According to PBE, Tl₂TiO₃ in Cmcm has a D_calc of 6.65 g/cc, an energy above the convex hull of competing phases of -71 meV/atom and an E_coh per atom of 5.02 eV/atom.

At the PBEsol level, AcNpO4 in P21/c shows a D_calc of 9.54 g/cc.

According to r2SCAN, Cs₁₀Cu₉Br₆Cl₁₄ in P1̄ has a D_calc of 3.45 g/cc, an energy above the convex hull of competing phases of 29 meV/atom and an E_coh per atom of 3.15 eV/atom.

According to r2SCAN+rVV10, BaTc₂Sb₂ in I4/mmm has a D_calc of 7.55 g/cc, an energy above the convex hull of competing phases of 254 meV/atom, an E_coh per atom of 4.52 eV/atom and a total density of states (TDOS) at EF of 0.55 per eV per atom.

According to r2SCAN, Ti2MoB4 in Pmmn has a D_calc of 5.82 g/cc, an E_coh per atom of 6.57 eV/atom and a total density of states (TDOS) at EF of 0.232 per eV per atom.

At the r2SCAN level, MnNiGa₃ in P3m1 shows a D_calc of 7.27 g/cc, an energy above the convex hull of competing phases of 55 meV/atom, an E_coh per atom of 3.54 eV/atom and a total density of states (TDOS) at EF of 0.46 per eV per atom.

According to r2SCAN+rVV10, Se₆I₂ in C2 has a D_calc of 4.73 g/cc, an energy above the convex hull of competing phases of 41 meV/atom and an E_coh per atom of 2.35 eV/atom.

According to r2SCAN+U, MnBr in C2/m has a D_calc of 4.14 g/cc and an energy above the convex hull of competing phases of 288 meV/atom.

In experiments on SnSe (Pnma), the density is 6.18 g/cm³ (theoretical (fully dense) density) and the cohesive energy is 619 kJ/mol (heats of formation). According to r2SCAN, SnSe in P4₁2₁2 has a D_calc of 5.92 g/cc, an energy above the convex hull of competing phases of 17 meV/atom and an E_coh per atom of 3.33 eV/atom.

According to r2SCAN+rVV10, RbK₂As₇ in P1̄ has a D_calc of 3.52 g/cc, an energy above the convex hull of competing phases of 18 meV/atom and an E_coh per atom of 2.84 eV/atom.

At the r2SCAN level, VWC₂ in P3m1 shows a D_calc of 11.09 g/cc, an energy above the convex hull of competing phases of 47 meV/atom, an E_coh per atom of 7.31 eV/atom and a total density of states (TDOS) at EF of 0.33 per eV per atom.

At the r2SCAN level, Lu₂YCo₆ in R3̄m (spin-unpolarized) shows a D_calc of 10.32 g/cc, an E_coh per atom of 4.56 eV/atom and a total density of states (TDOS) at EF of 1.075 per eV per atom.

According to r2SCAN, NbTc₂Al in Fm3̄m has a D_calc of 8.73 g/cc, an energy above the convex hull of competing phases of 42 meV/atom, an E_coh per atom of 6.05 eV/atom and a total density of states (TDOS) at EF of 0.90 per eV per atom.

According to r2SCAN+rVV10, Ta₃PoI₇ in P3m1 has a D_calc of 7.59 g/cc, an energy above the convex hull of competing phases of 3 meV/atom and an E_coh per atom of 3.92 eV/atom.

According to r2SCAN+rVV10, CsPb₂Br₄Cl in I4/mcm has a D_calc of 5.76 g/cc, an energy above the convex hull of competing phases of -4 meV/atom and an E_coh per atom of 3.20 eV/atom.

According to r2SCAN, HfBe₃B₂ in P6/mmm has a D_calc of 6.98 g/cc, an energy above the convex hull of competing phases of 374 meV/atom, an E_coh per atom of 5.18 eV/atom and a total density of states (TDOS) at EF of 0.26 per eV per atom.

According to r2SCAN, Ti₅Ta₂B₁₀N₂ in R3̄m has a D_calc of 7.23 g/cc, an energy above the convex hull of competing phases of 47 meV/atom, an E_coh per atom of 6.99 eV/atom and a total density of states (TDOS) at EF of 0.28 per eV per atom.

According to PBE, inverse Heusler Fe₂NiAl has a D_calc of 6.94 g/cc, an energy above the convex hull of competing phases of 44 meV/atom, an E_coh per atom of 4.79 eV/atom and a total density of states (TDOS) at EF of 0.49 per eV per atom.

At the r2SCAN level, Sr₂Zn₂As₃ in C2/m shows a D_calc of 5.25 g/cc, an energy above the convex hull of competing phases of -2 meV/atom and an E_coh per atom of 3.12 eV/atom.

According to r2SCAN, PbSnF₈ in Cmmm has a D_calc of 5.72 g/cc, an energy above the convex hull of competing phases of 8 meV/atom and an E_coh per atom of 3.64 eV/atom.

At the r2SCAN level, RbB₅C in P4mm (spin-unpolarized) shows a D_calc of 3.46 g/cc and an E_coh per atom of 5.73 eV/atom.

At the r2SCAN level, EuAuSi in I4₁md shows a D_calc of 9.16 g/cc, an E_coh per atom of 4.19 eV/atom and a total density of states (TDOS) at EF of 0.767 per eV per atom.

According to r2SCAN, Ba₃FeNbO₇ in I4mm has a D_calc of 6.17 g/cc, an energy above the convex hull of competing phases of 0 meV/atom and an E_coh per atom of 5.94 eV/atom.

At the r2SCAN level, LaCo2Ge2 in I4/mmm shows a D_calc of 7.69 g/cc, an E_coh per atom of 4.76 eV/atom and a total density of states (TDOS) at EF of 0.612 per eV per atom.

At the PBE level, K2Ag in P6/mmm shows a D_calc of 2.58 g/cc, an energy above the convex hull of competing phases of 180 meV/atom, an E_coh per atom of 1.25 eV/atom and a total density of states (TDOS) at EF of 0.40 per eV per atom.

According to r2SCAN, Os₂VAl in P4/mmm has a D_calc of 14.12 g/cc, an energy above the convex hull of competing phases of 59 meV/atom, an E_coh per atom of 6.64 eV/atom and a total density of states (TDOS) at EF of 0.30 per eV per atom.

According to r2SCAN, Li₂IrSn in F4̄3m has a D_calc of 8.89 g/cc, an energy above the convex hull of competing phases of -24 meV/atom, an E_coh per atom of 3.81 eV/atom and a total density of states (TDOS) at EF of 0.37 per eV per atom.

At the r2SCAN level, Ni₃CuAl₂ in P3̄m1 shows a D_calc of 7.12 g/cc, an E_coh per atom of 4.65 eV/atom and a total density of states (TDOS) at EF of 0.54 per eV per atom.

At the PBE level, CaBeF4 in I41/a shows a D_calc of 3.06 g/cc, an energy above the convex hull of competing phases of 31 meV/atom and an E_coh per atom of 5.30 eV/atom.

According to r2SCAN+U, LiVF₄ in P2₁/c has a D_calc of 3.41 g/cc and an energy above the convex hull of competing phases of -8 meV/atom.

According to r2SCAN, RbScO₂ in R3̄m has a D_calc of 4.60 g/cc, an energy above the convex hull of competing phases of -24 meV/atom and an E_coh per atom of 5.55 eV/atom.

At the r2SCAN level, LaLuOs4P4 in P4/mmm shows a D_calc of 11.90 g/cc, an E_coh per atom of 6.28 eV/atom and a total density of states (TDOS) at EF of 0.343 per eV per atom.